Relaxed structures from a DFT study of Sn substituting for Ti at the (131) twin boundary in C54 TiSi2

They can include metastable forms and reference structures, such as a clean host or a free molecule. Learned potentials proposed many of the starting structures, and made any amorphous part.

A slab (Si96SnTi47), relaxed in r2SCAN with the first 24 atoms held:
144
Lattice="6.2638 7.4844 0 -3.5063 7.4844 0 0 0 38.73" pbc="T T F"
Si 1.315 4.378 17.936
Si 2.694 11.862 17.936
Ti 0.093 6.913 18.009
Ti 4.978 6.913 18.009
Si -1.007 9.375 18.069
Si 3.877 9.375 18.069
Si -2.359 6.437 18.291
Si 2.526 6.437 18.291
Si 0.026 1.689 18.4
Si 1.405 9.173 18.4
Ti -1.11 4.064 18.481
Ti 0.269 11.548 18.481
Ti 1.395 2.971 20.236
Si 0.334 5.364 20.227
Ti 2.774 10.455 20.236
Si 1.713 12.848 20.227
Si -0.907 8.068 20.274
Si 3.978 8.069 20.274
Si 0.205 0.783 20.758
Ti -2.143 5.876 20.789
Ti 2.742 5.876 20.789
Si 1.584 8.267 20.758
Si -1.062 3.403 20.951
Si 0.317 10.887 20.951
Si 1.093 1.936 6.496
Ti -0.034 4.476 6.539
Si -1.267 6.989 6.534
Si 3.618 6.989 6.534
Si 2.472 9.42 6.495
Ti 1.345 11.96 6.539
Si 1.173 6.691 7.026
Si 2.551 14.176 7.026
Si 2.394 4.012 7.105
Ti 0.053 9.141 7.096
Ti 4.938 9.141 7.096
Si 3.773 11.496 7.105
Si -1.223 5.548 8.695
Si 3.662 5.548 8.695
Si -0.027 2.968 8.813
Ti -2.409 7.976 8.791
Ti 2.476 7.976 8.791
Si 1.352 10.452 8.813
Ti 1.216 5.13 9.306
Si -1.108 10.135 9.293
Si 3.777 10.135 9.293
Ti 2.594 12.615 9.306
Si 0.037 7.598 9.37
Si 4.922 7.598 9.37
Si -0.063 1.495 11.052
Ti -1.227 3.973 11.074
Si -2.404 6.454 11.096
Si 2.482 6.454 11.096
Si 1.316 8.979 11.052
Ti 0.152 11.458 11.074
Si 0.042 6.115 11.611
Si 4.927 6.115 11.611
Ti -1.122 8.592 11.649
Ti 3.763 8.592 11.649
Si 1.215 3.589 11.654
Si 2.594 11.073 11.653
Si 2.49 4.988 13.309
Si 3.869 12.472 13.308
Ti 1.314 7.462 13.361
Ti 6.199 7.462 13.361
Si 0.15 9.936 13.394
Si 5.035 9.936 13.394
Si 1.216 2.11 13.899
Ti 0.051 4.591 13.93
Si 2.595 9.594 13.899
Ti 1.429 12.076 13.931
Si -1.127 7.067 13.966
Si 3.758 7.067 13.966
Ti 2.49 3.461 15.627
Si 0.143 8.467 15.631
Si 5.028 8.467 15.632
Ti 3.869 10.946 15.626
Si 1.339 5.949 15.657
Si 2.718 13.433 15.657
Si 0.044 3.076 16.224
Si -1.095 5.59 16.16
Si 3.79 5.59 16.16
Si 1.423 10.56 16.224
Ti -2.293 8.087 16.255
Ti 2.592 8.087 16.256
Ti 0.248 6.984 22.457
Ti 5.131 6.983 22.454
Si -0.93 9.443 22.499
Si 3.954 9.443 22.499
Si 1.447 4.513 22.567
Si 2.824 11.997 22.564
Ti 0.14 2.383 23.058
Si -1.003 4.84 23.055
Si 3.882 4.842 23.063
Si -2.202 7.375 23.121
Si 2.684 7.377 23.124
Ti 1.52 9.869 23.061
Ti 2.597 3.526 24.829
Si 1.423 5.994 24.79
Si 0.268 8.528 24.839
Si 5.149 8.532 24.843
Ti 3.974 11.011 24.82
Si 2.796 13.479 24.79
Si -2.181 8.86 25.336
Si 2.704 8.869 25.341
Si 0.153 3.907 25.401
Ti -1.023 6.391 25.369
Ti 3.861 6.395 25.383
Si 1.537 11.395 25.416
Si -1.121 2.521 27.055
Si -2.289 5.04 27.121
Si 2.604 5.041 27.131
Ti -3.466 7.518 27.087
Ti 1.435 7.52 27.079
Si 0.27 10 27.066
Si 0.162 5.384 27.623
Ti 1.333 2.905 27.657
Si -1.014 7.903 27.67
Si 3.867 7.923 27.685
Ti 2.701 10.395 27.684
Si 1.531 12.867 27.66
Si 0.051 1.588 29.401
Ti -1.114 4.083 29.41
Si -2.287 6.537 29.36
Si 2.612 6.549 29.391
Si 1.423 9.071 29.455
Ti 0.27 11.535 29.458
Si -1.004 9.284 29.806
Ti 0.154 6.899 29.921
Ti 5.05 6.936 29.926
Si 1.304 4.499 29.953
Si 3.885 9.403 29.951
Si 2.716 11.986 30.085
Si -0.129 2.878 31.483
Si 1.517 10.383 31.548
Ti -2.336 8.08 31.652
Ti 2.523 8.074 31.654
Si -1.17 5.656 31.787
Si 3.8 5.879 31.829
Si 1.285 5.886 32.167
Si 4.941 8.286 32.31
Ti 3.869 10.929 32.266
Si 2.66 13.382 32.261
Si 0.071 7.917 32.436
Sn 2.455 3.354 32.486

A slab (Si96SnTi47), relaxed in r2SCAN with the first 24 atoms held:
144
Lattice="6.2638 7.4844 0 -3.5063 7.4844 0 0 0 38.73" pbc="T T F"
Si 1.315 4.378 17.936
Si 2.694 11.862 17.936
Ti 0.093 6.913 18.009
Ti 4.978 6.913 18.009
Si -1.007 9.375 18.069
Si 3.877 9.375 18.069
Si -2.359 6.437 18.291
Si 2.526 6.437 18.291
Si 0.026 1.689 18.4
Si 1.405 9.173 18.4
Ti -1.11 4.064 18.481
Ti 0.269 11.548 18.481
Ti 1.395 2.971 20.236
Si 0.334 5.364 20.227
Ti 2.774 10.455 20.236
Si 1.713 12.848 20.227
Si -0.907 8.068 20.274
Si 3.978 8.069 20.274
Si 0.205 0.783 20.758
Ti -2.143 5.876 20.789
Ti 2.742 5.876 20.789
Si 1.584 8.267 20.758
Si -1.062 3.403 20.951
Si 0.317 10.887 20.951
Si -1.881 5.95 5.632
Si 3.993 7.119 5.908
Si 1.003 1.956 6.484
Ti 1.228 12.047 6.528
Ti 0.037 4.469 6.586
Sn -0.092 7.851 6.553
Si 2.206 9.674 6.563
Si 2.203 5.943 6.935
Si 2.554 14.174 7.022
Ti 4.86 9.165 7.117
Si 3.782 11.562 7.115
Si 2.493 3.64 7.271
Ti 2.484 8.015 8.637
Si -1.212 5.495 8.72
Si 1.313 10.466 8.725
Si -0.075 2.965 8.833
Ti -2.412 7.986 8.785
Si 3.698 5.57 8.861
Ti 1.219 5.091 9.334
Si 3.744 10.166 9.345
Ti 2.606 12.629 9.317
Si 0.064 7.53 9.409
Si 4.912 7.642 9.361
Si -1.187 10.123 9.449
Si 1.328 9.016 10.987
Si -0.056 1.499 11.081
Ti -1.222 3.969 11.112
Si -2.406 6.442 11.115
Si 2.47 6.476 11.11
Ti 0.164 11.479 11.058
Si 0.035 6.113 11.6
Si 4.927 6.143 11.605
Ti -1.103 8.572 11.629
Ti 3.764 8.606 11.635
Si 1.221 3.59 11.684
Si 2.598 11.074 11.672
Si 2.491 5.001 13.312
Si 3.87 12.48 13.318
Ti 1.313 7.463 13.355
Ti 6.203 7.46 13.37
Si 0.143 9.936 13.383
Si 5.032 9.933 13.409
Si 1.215 2.103 13.91
Ti 0.054 4.593 13.933
Si 2.593 9.6 13.888
Ti 1.426 12.077 13.926
Si -1.123 7.07 13.971
Si 3.758 7.084 13.963
Ti 2.491 3.463 15.622
Si 0.144 8.469 15.628
Si 5.028 8.465 15.635
Ti 3.866 10.945 15.626
Si 1.337 5.952 15.658
Si 2.717 13.43 15.659
Si 0.045 3.074 16.227
Si -1.096 5.586 16.163
Si 3.788 5.592 16.16
Si 1.423 10.558 16.223
Ti -2.294 8.085 16.255
Ti 2.591 8.088 16.255
Ti 0.246 6.984 22.455
Ti 5.131 6.984 22.455
Si -0.931 9.443 22.5
Si 3.955 9.443 22.5
Si 1.446 4.513 22.565
Si 2.825 11.997 22.565
Ti 0.142 2.384 23.061
Si -1.002 4.841 23.062
Si 3.883 4.841 23.062
Si -2.202 7.376 23.123
Si 2.683 7.376 23.123
Ti 1.52 9.868 23.061
Ti 2.593 3.526 24.824
Si 1.421 5.994 24.792
Si 0.265 8.53 24.842
Si 5.15 8.53 24.842
Ti 3.972 11.01 24.824
Si 2.8 13.479 24.792
Si -2.18 8.864 25.34
Si 2.705 8.864 25.34
Si 0.153 3.91 25.412
Ti -1.021 6.393 25.377
Ti 3.864 6.394 25.377
Si 1.531 11.394 25.412
Si -1.116 2.518 27.073
Si -2.292 5.047 27.125
Si 2.592 5.047 27.125
Ti -3.457 7.523 27.082
Ti 1.428 7.523 27.082
Si 0.263 10.002 27.073
Si 0.148 5.389 27.642
Si 1.527 12.873 27.642
Ti 1.329 2.906 27.66
Si -1.017 7.915 27.689
Si 3.868 7.915 27.689
Ti 2.707 10.39 27.659
Si 0.065 1.583 29.442
Ti -1.116 4.065 29.436
Si -2.295 6.533 29.37
Si 2.59 6.533 29.37
Si 1.444 9.068 29.442
Ti 0.263 11.55 29.436
Ti 0.144 6.908 29.94
Ti 5.029 6.907 29.94
Si -0.979 9.385 29.92
Si 3.906 9.385 29.92
Si 1.331 4.483 30.039
Si 2.71 11.968 30.039
Si 0.065 2.946 31.633
Ti -2.279 8.081 31.645
Ti 2.606 8.081 31.645
Si 1.444 10.431 31.633
Si -1.158 5.634 31.718
Si 3.727 5.635 31.718
Ti 2.522 3.412 32.198
Si 1.284 5.927 32.206
Si 0.14 8.349 32.238
Si 5.025 8.349 32.238
Ti 3.901 10.896 32.198
Si 2.663 13.411 32.206
